Computed values

Q: What does DFT-r2SCAN give for tetragonal ordered Sr0.5Ca0.5CuO2 (#139)?
A: The slope of Eg versus pressure is -0.4 meV/GPa, the theoretical bandgap volume deformation potential αV is 0.04 eV, the theoretical hydrostatic deformation potential of the lowest direct gap (dE/d ln V) is -0.81 eV, the relative change in magnetic moment per unit volumetric strain, (dM/M)/(dV/V) is 0.21 and the bulk modulus of elasticity is 122 GPa.